Simulation summary

When oP10-iron tetraboride is calculated with DFT (r2SCAN), the crystal density is 4.63 g cm⁻³, the decomposition energy (negative if stable) is 14 meV/atom, the E_coh is 5.98 eV/atom and the total DOS at the Fermi energy is 0.29 per eV per atom. When Fe2CoP (I-4) is calculated with DFT (r2SCAN), the crystal density is 7.48 g cm⁻³, the decomposition energy (negative if stable) is 64 meV/atom, the E_coh is 4.64 eV/atom and the total DOS at the Fermi energy is 0.51 per eV per atom. When calcium metatantalate (CaTa2O6) (Pmc2_1) is calculated with DFT (r2SCAN), the crystal density is 7.12 g cm⁻³, the decomposition energy (negative if stable) is 28 meV/atom and the E_coh is 7.16 eV/atom. We ran r²SCAN+rVV10 on CuClF (Pmmn) and found that its crystal density is 3.77 g cm⁻³ and its E_coh is 3.38 eV/atom. We ran DFT-PBE on Pt3Ge (P4/mbm) and found that its crystal density is 17.46 g cm⁻³, its decomposition energy (negative if stable) is 29 meV/atom, its E_coh is 5.38 eV/atom and its total DOS at the Fermi energy is 0.21 per eV per atom. We ran DFT-PBE on Ba3BiI3 (Pm-3m) and found that its crystal density is 4.67 g cm⁻³, its decomposition energy (negative if stable) is -39 meV/atom and its E_coh is 3.29 eV/atom. When LaMgAl (Imma) is calculated with DFT (r2SCAN), the crystal density is 4.24 g cm⁻³, the decomposition energy (negative if stable) is 4 meV/atom, the E_coh is 3.43 eV/atom and the total DOS at the Fermi energy is 0.48 per eV per atom. We ran DFT (r2SCAN) on trigonal trimagnesium diarsenide and found that its crystal density is 3.49 g cm⁻³ and its E_coh is 2.94 eV/atom. Experiment gives Mg3As2 (phase not stated) a density of 3.148 g/cm³ (298 K). We ran DFT (r2SCAN) on copper germanium selenide (Cu2GeSe3) (C2) and found that its crystal density is 5.54 g cm⁻³, its decomposition energy (negative if stable) is 59 meV/atom, its E_coh is 3.46 eV/atom and its total DOS at the Fermi energy is 0.34 per eV per atom. When Cu2GeSe3 (Imm2) is measured, the density is 5.57 g/cm³. When SrZrO3 (Pnma) is calculated with DFT (r2SCAN), the crystal density is 5.42 g cm⁻³, the decomposition energy (negative if stable) is -38 meV/atom and the E_coh is 6.79 eV/atom. When it is measured, the density is 5.48 g/cm³. We ran r²SCAN+U on Ni2Co3O8 (R-3m) and found that its crystal density is 5.19 g cm⁻³ and its decomposition energy (negative if stable) is 101 meV/atom. We ran DFT-PBE on MoSi2 (Cccm) and found that its crystal density is 6.21 g cm⁻³, its decomposition energy (negative if stable) is 23 meV/atom, its E_coh is 5.61 eV/atom and its total DOS at the Fermi energy is 0.028 per eV per atom. As measured, MoSi2 (tetragonal, I4/mmm) has a density of 6.24 g/cm³ (X-ray density). When KAg2VS4 (Pma2) is calculated with r²SCAN+rVV10, the crystal density is 3.37 g cm⁻³, the decomposition energy (negative if stable) is 35 meV/atom and the E_coh is 3.81 eV/atom. We ran r²SCAN+rVV10 on Mn2CrO6 (C2/m) and found that its crystal density is 5.17 g cm⁻³, its decomposition energy (negative if stable) is 13 meV/atom, its E_coh is 5.20 eV/atom and its total DOS at the Fermi energy is 0.14 per eV per atom. When CsRbS3 (Cmc21) is calculated with r²SCAN+rVV10, the crystal density is 3.34 g cm⁻³, the decomposition energy (negative if stable) is -8 meV/atom and the E_coh is 3.17 eV/atom. We ran DFT (r2SCAN) on Sc3GaC (Pm-3m) and found that its crystal density is 4.04 g cm⁻³, its decomposition energy (negative if stable) is -154 meV/atom, its E_coh is 5.29 eV/atom and its total DOS at the Fermi energy is 0.07 per eV per atom.